r2SCAN predicts that HfNbF3 (Pmmm) has a bulk modulus of 71 GPa.